First-principles data

When Zr4MoC5 (space group R-3m) is calculated with r2SCAN, the K0 is 252 GPa.
We ran r²SCAN with spin–orbit coupling on CaYAgSe2S (space group Cmcm) and found that its energy separation between the VBM and the split-off band is 0.19 eV, its valence-band spin splitting Δv is 0.00 meV, its VB spin-splitting coefficient α is 0.00 eV Å, its spin-splitting energy ΔE (CB) is 0.00 meV and its conduction band spin splitting parameter αc is 0.00 eV Å.
When C8H11NO7 (space group P-1) is calculated with r²SCAN+rVV10, the E_above_hull is 108 meV/atom, the energy of cohesion is 4.83 eV/atom and the ρ_calc is 1.75 g/cm^3.
When TaNb2V (space group P4/mmm) is calculated with r2SCAN, the unscreened free-electron (Drude) plasma energy is 5.26 eV, the lowest of the three principal unscreened plasma energies is 4.53 eV, the lowest bulk plasmon energy is 20.32 eV, the LSPR quality factor −ε′/ε″ (λ = 633 nm) is 0.11, the fraction of incident sunlight absorbed by an opaque specimen is 34 % and the VLT (10 nm film) is 20 %.